Within rev-vdW-DF2, the reaction Al(CH3CH(CH2)CH3)2Cl* → Al(CH3CH(CH2)CH3)Cl* + CH3CH(CH2)CH3* on Al-terminated Al3Ta(110) (remark: this method puts whole depositions too far uphill; a pose with a barely broken bond is lower) is found to have a ΔE_rxn (species adsorbed separately) of 0.14 eV. Within DFT (PBEsol), polar o-Hf0.5Zr0.5O2 with 6.25% of the cations replaced by Ge ((001) layer strained biaxially by -1%, random alloy modelled by a single Hf15Zr15Ge2O64 SQS, no domain walls, long axis as 1 and polarization direction as 3, fluorite taken as the nonpolar reference) (remark: not checked against measurements) is found to have an e33 of -1.37 C/m2, an e31 of -1.80 C/m2, an e32 of -1.76 C/m2, an e15 of -0.27 C/m2 and an e24 of 0.85 C/m2. Within HISS, substitutional boron adjacent to substitutional indium (BSi–InSi) in Si (μ_tot(q = -1) = 1 μB, μ_tot(q = -2) = 0 μB) (remark: the pair isn't bound at some charges; such values missed their lab check) is found to have an emission linewidth at 0 K for electron capture by the -1 charge state of 0.18 eV and an emission linewidth at 0 K for hole capture by the -2 charge state of 0.15 eV. The reaction Ru(tmm)(CO)3 → C7H5O3Ru* + H* (by C-H scission; Ru(tmm)(CO)3 = tricarbonyl(trimethylenemethane)ruthenium) on clean W(110) (surface cell area 1.13 nm²) was studied in RPBE//r²SCAN+rVV10 (remark: not checked against measurements), where its reaction energy from the separated reactants to the adsorbed products equals -3.38 eV. Within ωB97X-D3(BJ), gaseous Ru(O)H (name: hydridooxoruthenium) is found to have a distance between the ruthenium and oxygen atoms of 1.669 Å, a distance between the ruthenium and hydrogen atoms of 1.595 Å and an angle subtended at Ru by H and O of 105 degrees. gaseous GaHBr2 (name: dibromohydridogallium) was studied in PBE0-D3(BJ)//ωB97X-D3(BJ), where its vertical ionisation energy (VIE) equals 10.39 eV. Cl⁻ production by DEA to gas-phase TiClBr2 with TiBr2 as the neutral fragment was studied in r²SCAN-D4//ωB97X-D3(BJ) (remark: not checked against measurements), where its thermochemical threshold at 0 K equals 1.08 eV. Within scalar-relativistic r²SCAN, an isolated system of one neutral lithium atom and one neutral antimony atom (for the lowest-energy unrestricted determinant found) is found to have a number of excess majority-spin electrons at a distance of 0.1 Å of 0.00, a number of excess majority-spin electrons at a distance of 0.125 Å of 0.00, a number of excess majority-spin electrons at a distance of 0.15 Å of 0.00, a number of excess majority-spin electrons at a distance of 0.2 Å of 0.00, a number of excess majority-spin electrons at a distance of 0.25 Å of 0.00 and a number of excess majority-spin electrons at a distance of 0.3 Å of 0.00. Within DFT (r2SCAN), interstitial Ta in WSi2 [I4/mmm] (remark: not checked against measurements; may not be converged with the cell's size; it pushes an atom of W off its site) is found to have a Ta defect formation energy (reference: elemental bulk Ta) of 8.11 eV. Within ωB97M-V//r²SCAN+rVV10, hexafluoroacetylacetone (enol) adsorbed on fluorinated α-Al2O3(0001), with 15.3 bridging F per nm² (0.73 intact molecules per nm²) (remark: not checked against measurements) is found to have a ΔE_ads (negative means binding) of -0.56 eV. gaseous Zn(SiCl3)Cl (name: chloro(trichlorosilyl)zinc) was studied in binary-encounter-Bethe (BEB) theory on Hartree-Fock orbitals with an ωB97M-V threshold (remark: not checked against measurements), where its peak total electron-impact ionisation cross-section equals 16.9 Å² and its incident electron energy at maximum ionization cross section equals 72 eV. A Ga atom (bonded to 5 O; to 4 O without the defect; 3.42 Å from the defect) at an O vacancy (charge 0; the missing O was bonded to 2 In, 1 Ga and 1 Zn; nearest metals In at 1.5 Å, In at 1.7 Å, Ga at 2.3 Å, Zn at 2.9 Å and Ga at 3.4 Å) in amorphous In-Ga-Zn oxide (In:Ga:Zn = 3:1:2) was studied in HSE06 on r²SCAN geometries (remark: such values missed their lab check; a learned potential made the glass; includes a lasting rearrangement of the glass), where its ⁷¹Ga C_Q equals 18.2 MHz. Arsenic incorporated on the gallium sublattice (AsGa) in beta-Ga2O3 (neutral defects on octahedrally coordinated Ga sites at 1×10²⁰ cm⁻³) was studied in r²SCAN + T-matrix and Boltzmann transport (remark: this method missed its lab check), where its avg. phonon-defect scattering rate (ΔM only, f = 1.5 THz) equals 0.0025 ns⁻¹, its avg. phonon-defect scattering rate (ΔM only, f = 2 THz) equals 0.0095 ns⁻¹, its avg. phonon-defect scattering rate (ΔM only, f = 3 THz) equals 0.054 ns⁻¹, its avg. phonon-defect scattering rate (ΔM only, f = 4 THz) equals 0.44 ns⁻¹ and its avg. phonon-defect scattering rate (ΔM only, f = 6 THz) equals 0.47 ns⁻¹. Within hybrid DFT (HSE06), the F_O defect in amorphous InGaZnO4 with a low mass density of 5.53 g cm⁻³ (remark: a learned potential made the glass; not checked against measurements) is found to have a site-to-site standard deviation of the oxygen vacancy filling energy (from ½F2, charge 0 → +1, EF at the conduction band minimum) of 0.31 eV and a site-to-site standard deviation of the oxygen vacancy filling energy (from ½F2, charge +2 → +1, EF at the conduction band minimum) of 0.45 eV. Tricarbonyl(1,3-cyclohexadiene)ruthenium adsorbed on a full inhibitor layer of bis(dimethylamino)dimethylsilane (bound by SiMe2(NMe2)2 → SiC4H12N* + C2H6N*; 1.1 per nm²), less one molecule per cell, on clean (100)-oriented TiN surface (surface cell area 1.78 nm²) was studied in transition-state theory on optB88-vdW//r²SCAN+rVV10 (remark: not checked against measurements; with estimated vibrations), where its Arrhenius activation energy for molecular desorption (250 °C) equals 1.12 eV, its log10 of the molecular desorption rate constant in s⁻¹ at 150 °C equals 5.8, its log10 of the molecular desorption rate constant in s⁻¹ at 250 °C equals 8.4 and its log10 of the molecular desorption rate constant in s⁻¹ at 350 °C equals 10.1. Within r²SCAN+rVV10, an unsupported 8-cation-layer (011) slab cleaved from ferroelectric o-Hf0.5Zr0.5O2 (Pca21) (polar axis [001], Hf planes alternating with Zr planes, adsorbed Cl⁻ (positive face) and H⁺ (negative face), each at a coverage of 1 per 37 Å²) (remark: not checked against measurements) is found to have a mean metal–ligand bond distance ⟨d⟩ in metal layer 7 numbered from the positive polar face of 2.146 Å and a mean metal–ligand bond distance ⟨d⟩ in metal layer 8 numbered from the positive polar face of 2.087 Å. the reaction CHCC* → CH* + C2* on Mo/Si-terminated tetragonal MoSi2(110) was studied in rev-vdW-DF2 (remark: this method missed its lab check; the saddle has no imaginary mode on a rigid slab; a much lower path may exist), where its reaction barrier measured from the adsorbed reactant equals 1.28 eV. hydrolysis of the W–O bond in the WO3 cluster model WO2(OH)-OWO2OH by H2O in aqueous solution (3 extra explicit H2O, pure water, hydrolysis reaction) was studied in ωB97M-V/SMD//B3LYP-D4 (remark: this method missed its lab check; includes the metal's uptake of water; the metal may hold too few waters; forms with a further bridge, which can be much lower, were left out), where its electronic energy change on forming the reactant complex from the isolated reactants equals -104.1 kJ mol⁻¹, its ΔE_elec(TS, W–O cleavage) vs. separated reactants equals -48.4 kJ mol⁻¹ and its E_elec(PC) rel. to isolated reactants equals -48.2 kJ mol⁻¹. c-C(CH3)CH2CHCHCHCH/Mo(110) was studied in rev-vdW-DF2 (remark: this method missed its lab check), where its formation energy ΔEf with respect to gaseous CH4 and H2 equals 4.52 eV. Within r²SCAN+rVV10, a 2-atom Cu cluster on monolayer MoSe2 (lowest heaped or upright form) is found to have a shortest intracluster Cu–Cu distance of 2.22 Å, a nearest-neighbor distance to a surface Se atom of 2.37 Å, an overall charge state of the cluster from Bader charge analysis of 0.11 e, a net Hirshfeld spin moment of the cluster of 0.0 μB and a metal–support adhesion energy of the whole cluster, with the free cluster held in its adsorbed shape (positive if bound) of 1.61 eV. Within DFT (LDA), Y,Sc-codoped polar orthorhombic (Pca2_1) Hf0.5Zr0.5O2 with Y on 3.12% and Sc on 3.12% of the cation sites and compensating vacancies on 1.56% of the O sites (zero stress, single Hf15Zr15YScO63 SQS cell, homogeneous polarization switching with polar and spacer layers interchanged) (remark: not checked against measurements) is found to have an energy offset of the reversed-polarization state from the starting state, without dopant migration of 19.4 meV per formula unit and a c-axis spontaneous polarization, half the polarization change on switching of 51.9 μC cm⁻². An O atom (neighbours Ga at 1.80 Å (which has 4 O), Zn at 1.99 Å (4 O), In at 2.06 Å (4 O); 2.81 Å from the defect) at interstitial H (charge -1; as H on metal; nearest metals In at 1.8 Å, Ga at 2.7 Å, Ga at 2.7 Å, Zn at 2.8 Å and Zn at 2.9 Å) in a-In–Ga–Zn–O with cation ratio In:Ga:Zn = 1:3:2 was studied in HSE06 ΔSCF on r²SCAN geometries (remark: not checked against measurements; a learned potential made the glass; usually not the lowest form at this charge; without the cell's charged background, about 0.2 eV higher per unit of positive charge), where its O 1s core-level shift (CLS) from the mean O binding energy in the pristine film equals -0.58 eV. a single substitutional As impurity in the surface plane of Ir(100) (arsenic relaxes away from the ideal site) was studied in r²SCAN+rVV10 on rescaled rev-vdW-DF2 geometries (remark: the same calculation in rev-vdW-DF2 missed its lab check on pure metals; the real surface reconstructs, unlike this one), where its formation energy of substitutional As at the Ir site relative to AsH3(g) − 3/2 H2(g) and Ir(s) equals -2.44 eV and its segregation energy E_seg with respect to the same type of site at a depth of 3.8 Å (negative if this site is favoured) equals -3.43 eV. Within DFT (r2SCAN), CsCl-type TiFe (geometry optimized at the r²SCAN level) is found to have a ballistic conductance per unit area across the (001) plane of 0.348 ×10¹⁵ S/m², a ballistic conductance per unit area across the (110) plane of 0.343 ×10¹⁵ S/m² and a ballistic conductance per unit area across the (111) plane of 0.344 ×10¹⁵ S/m². an isolated system of one neutral platinum atom and one neutral bismuth atom (CM-frame energies, classical scattering off the repulsive wall of the lowest electronic state found) was studied in scalar-relativistic r²SCAN (remark: not checked against measurements), where its momentum-transport cross section for collisions at 100 eV equals 6.14 Å², its momentum-transport cross section for collisions at 300 eV equals 4.13 Å², its momentum-transport cross section for collisions at 1000 eV equals 2.44 Å² and its momentum-transport cross section for collisions at 3000 eV equals 1.41 Å². CCHC on CO-precovered Ru(0001) (3.9 CO/nm²) (supercell area of 1.02 nm²) was studied in rev-vdW-DF2 (remark: this method missed its lab check on clean surfaces), where its formation energy ΔEf with respect to gaseous CH4 and H2 equals 3.29 eV and its adsorption energy relative to that on the clean surface (positive = destabilized) equals 0.03 eV. the dissociative attachment process e + BH2F → F + BH2⁻ in the gas phase was studied in PBE0-D3(BJ)//ωB97X-D3(BJ) (remark: not checked against measurements; a ground state's spin is unsure), where its thermochemical threshold at 0 K equals 6.71 eV. the rutile modification of TiO2 ((101)-oriented film, in-plane lattice parameters fixed to those of WO2, space group P1) was studied in r²SCAN+rVV10 (remark: not checked against measurements), where its O character of the VBM equals 0.94, its Ti character of the VBM equals 0.06, its CBM Ti fraction equals 0.95 and its CBM O fraction equals 0.05. Within transition-state theory on r²SCAN+rVV10, bis(cyclopentadienyl)ruthenium adsorbed on a full inhibitor layer of pyridine (bound by pyridine → C5H4N* + ½ H2; 4.7 per nm²), less one molecule per cell, on clean Cu(111) (1.48 nm² surface unit cell, gas-phase pressure of 10 Pa) (remark: not checked against measurements; with estimated vibrations) is found to have a log10 θ_mol,eq (fractional, non-reactive) at 250 °C of -6.4. Within DFT (PBEsol), perovskite-type SrZrO3 (coherent (110) layer, biaxial misfit strain um = -2%, single Pnma domain, pseudo-cubic axes ordered a ≤ b, strain-clamped response at 0 K) (remark: not checked against measurements) is found to have an effective out-of-plane k value over ±1 MV/cm of 36.0, a through-thickness polarization induced by a 1 MV/cm field of 3.10 μC cm⁻² and an electrostatic energy density stored at 1 MV/cm along the film normal of 1.55 J/cm³. An O atom (bonded to 2 In, 1 Ga and 1 Zn; 3.32 Å from the defect) at an O vacancy holding two H (charge +2; as one H on metal and a hydroxyl; the missing O was bonded to 3 In and 1 Zn; nearest metals In at 2.1 Å, In at 2.1 Å, In at 2.6 Å, Zn at 2.7 Å and In at 3.6 Å) in a-In–Ga–Zn–O with cation ratio In:Ga:Zn = 5:1:3 was studied in HSE06 on r²SCAN geometries (remark: such values missed their lab check; a learned potential made the glass; includes a lasting rearrangement of the glass), where its ¹⁷O QCC (C_Q) equals 1.42 MHz. Within r²SCAN ΔSCF on r²SCAN+rVV10 geometries, a C atom (bonded to H and 2 O, and to Ni of the surface) of intact adsorbed HCOOH on NiAl(110) (clean surface) (adsorption density 1.08 nm⁻²) (remark: its lab check passed, but had no case like this) is found to have a C 1s binding energy (referenced to the Fermi level, calibrated to one measured line) of 286.13 eV.